DFT results

[PBEsol] TiMoAl4 (I-4m2), vanadium substituting for Mo, substituted fraction x = 1/4: substitution energy = -0.11 eV
[PBEsol] CrRh2Co (I4/mmm) (remark: doubtful): magnetization M = 0.15 μ_B/atom
[HISS] RbY2TlS4 (P-6m2), (11-20) facet, film thickness 4.0 Å: calculated direct band gap = 4.094 eV
[r²SCAN+SOC] CsTlTe (P3m1), (11-20) surface, 12.4 Å film: surface energy σ = 0.13 J m-2
[TASK] Zr5RuSb3 (P63/mcm), neutral Sb vacancy, 36-atom host supercell: DOS near E_F (about ±0.4 eV) = 0.667 states/eV per atom
[r²SCAN] VSbO5 (C2/c), Bi substituting for Sb, substituted fraction x = 1/4: unit cell dimension a = 7.146 Å, lattice parameter b = 8.695 Å, c-axis length = 7.269 Å, ⟨d⟩ from the doped site to its 6 NNs = 2.093 Å, relative change in volume per atom = 2.177 %
[rev-vdW-DF2] ZrTiSe2S2 (P2/m): mean atomic volume = 22.0 Å^3/atom
[LDA] AuCuIn (I4mm), Sn substituting for In, 11.1% Sn substitution: DOS near E_F (about ±0.4 eV) = 0.306 states/eV per atom
[PET-MAD-S 1.6+D3(BJ) (machine-learned potential)] Ba3MoO6 (R-3): B_0 = 93 GPa
[HSE06] KMnSbI6 (P312), (11-20) facet, film thickness 3.8 Å: average nearest-neighbor distance = 2.798 Å, slab thickness between the outermost nuclei = 3.818 Å, shortest nearest-neighbor distance = 2.654 Å
[rVV10] SbTe (P-3m1), Ti substituting for Sb (site 3 of 3), substituted fraction x = 1/18 (remark: doubtful): total magnetization of the cell = 0.469 μB, maximum atom-resolved spin moment = 0.120 μB
[MACE-MPA-0 (machine-learned potential)] K2SrCd2O4 (C2/m): minimum optical phonon frequency ω_min at the Γ point (imaginary modes negative) = 68.83 cm^-1
[r²SCAN] Sc2Au6In (C2/m): formation energy per atom = -0.62 eV per atom
[TM] SrBiO2Cl (P21/m), (010) facet, film thickness 8.4 Å: electron affinity (EA) = 2.15 eV
[r²SCAN] Sr2Zn2GeSn (P-6m2): unit cell dimension a = 4.478 Å, c-axis length = 9.125 Å, density = 5.211 g cm⁻³, average nearest-neighbor distance = 2.856 Å, shortest nearest-neighbor distance = 2.586 Å
[PBEsol] D03 Cu3Al, Li substituting for Cu (next to 4 Al and 4 Cu), 4.17% Li substitution: DOS near E_F (about ±0.4 eV) = 0.276 states/eV per atom